Simulation summary

Crystal	Space group	Case	Functional	Result
thorium osmium rhodium telluride Th4OsRhTe2	P2/m	189Os Mössbauer resonance	r²SCAN+rVV10	eQV_zz(Os) -10.60 mm/s; EFG tensor eigenvalue Vzz for Os -14.9 ×10²¹ V/m²; asymmetry parameter of the electric field gradient at Os 0.10
Ac2HgF8	C2/m	-	DFT (r2SCAN)	EFG tensor eigenvalue Vzz for Hg -24.4 ×10²¹ V/m²; asymmetry parameter of the electric field gradient at Hg 0.17; magnitude of the Hg quadrupole coupling constant 228 MHz; highest-frequency Hg NQR line 115 MHz; asymmetry parameter of the electric field gradient at Ac 0.36
RbTeF6	R-3m	-	DFT (r2SCAN)	net magnetization 0.00 μB/atom
Zr2TiIn	C2/m	-	DFT (r2SCAN)	TCW -649 K